rev-vdW-DF2 run on SiClCH₂CHCH₂(ads) on the mixed Ni–Si termination of NiSi(010) (unit cell edges b < a < c) finished: shortest interfacial C–Si bond, adsorbate C to surface Si = 1.93 Å, shortest interfacial Si–Ni bond, adsorbate Si to surface Ni = 2.32 Å, nearest-neighbour distance from adsorbate Si to surface Si = 2.43 Å, max. C-C bond length (adsorbate) = 1.54 Å, C–Si bond length in the adsorbate = 1.93 Å, Si–Cl bond length in the adsorbate = 2.11 Å
rev-vdW-DF2 run on atomic C adsorbed on Ru/Si-terminated CsCl-type RuSi(110) precovered with 14.4 Si per nm², surface cell area 0.97 nm² (remark: the surface itself rearranges) finished: shortest interfacial C–Si bond, adsorbate C to surface Si = 1.83 Å
rev-vdW-DF2 run on CCHNH on the Co/Si-terminated (110) surface of CoSi₂ finished: shortest interfacial C–Si bond, adsorbate C to surface Si = 1.87 Å, shortest interfacial N–Si bond, adsorbate N to surface Si = 1.88 Å, shortest interfacial N–Co bond, adsorbate N to surface Co = 2.03 Å, carbon–carbon bond length in the adsorbate = 1.36 Å, C–H bond length in the adsorbate = 1.10 Å, C–N bond length in the adsorbate = 1.44 Å
r2SCAN+rVV10 run on CF₂ on the bare 4H-SiC(112̄0) surface, adsorbed without dissociation, 0.93/nm² (remark: at best metastable, as a reacted form is lower in r2SCAN+rVV10) finished: closest bonding distance of adsorbate C to surface Si = 2.12 Å, nearest adsorbate C–surface C bond distance = 1.57 Å, largest change in C-F bond length on adsorption = 0.085 Å
rev-vdW-DF2 run on CH₃NCH₂ adsorbed on the Si-terminated Mo₃Si(110) surface pre-covered by 14.8 N nm⁻², surface cell area 1.35 nm² (remark: the surface itself rearranges; the layer rearranges into a lower form than its reference; the layer has a lower arrangement that the search missed; may include a further rebuilding of the surface) finished: shortest interfacial C–Si bond, adsorbate C to surface Si = 1.91 Å, shortest interfacial N–Si bond, adsorbate N to surface Si = 1.71 Å, max. C-H bond length (adsorbate) = 1.11 Å, max. C-N bond length (adsorbate) = 1.47 Å
rev-vdW-DF2 run on cyclo[C(CH3)(SiI3)CHCHCHCH] adsorbed on Si-terminated ZrSi2(021) (axes c < a < b) finished: shortest interfacial C–Si bond, adsorbate C to surface Si = 1.99 Å, max. C-C bond length (adsorbate) = 1.57 Å, C–Si bond length in the adsorbate = 1.92 Å, max. Si-I bond length (adsorbate) = 2.53 Å
rev-vdW-DF2 run on CH adsorbate on the Co/Si-terminated CoSi(100) slab with a pre-existing Si adlayer of 15.4 atoms nm⁻², surface cell area 1.17 nm² finished: shortest interfacial C–Si bond, adsorbate C to surface Si = 1.89 Å, C–H bond length in the adsorbate = 1.10 Å
rev-vdW-DF2 run on CH₃CH₂CHC/HfSi(210) (Si termination, lattice parameters b < c < a) finished: shortest interfacial C–Si bond, adsorbate C to surface Si = 1.89 Å, shortest interfacial C–Hf bond, adsorbate C to surface Hf = 2.22 Å, max. C-C bond length (adsorbate) = 1.52 Å
rev-vdW-DF2 run on CHCHCH adsorbed on Ni-terminated δ-Ni₂Si(100) (axes b < a < c) precovered with 19.1 Si per nm², surface cell area 1.05 nm² (remark: the surface itself rearranges; the layer rearranges into a lower form than its reference; an adsorbed state may be short-lived) finished: shortest interfacial C–Si bond, adsorbate C to surface Si = 1.86 Å, C–H bond length in the adsorbate = 1.10 Å, max. C-C bond length (adsorbate) = 1.49 Å